Simulation summary

LDA predicts that the (001) surface of AuAg3 (C2/m) (14.7 Å film) has a work function φ of 5.05 eV. r2SCAN+D3(BJ) gives Al1 Au1 Ga1(110) (No. 216) (8.5 Å thick film) a work function φ of 4.74 eV. PBE gives the (100) surface of Ag2PdO2 (Immm) (9.2 Å film) a work function φ of 4.80 eV. rev-vdW-DF2 gives the (001) facet of yttrium monophosphide (YP) (No. 225) (14.0 Å thick film) a work function φ of 4.41 eV. PBE gives the (11-20) surface of HfNb2VC4 (R3m) (6.3 Å film) a work function φ of 3.83 eV. PBE gives the (100) surface of PtPdGe2 (Pmn21) (7.4 Å film) a work function φ of 4.59 eV. PBEsol+D3 gives a film with its surfaces parallel to the (110) planes of potassium metal (K) (roughly 11 Å in thickness, outermost K sites occupied by Pb) a work function φ of 4.33 eV. PBEsol predicts that the (001) facet of molybdenum digermanide (MoGe2) (No. 62) (8.5 Å thick film) has a work function φ of 4.04 eV.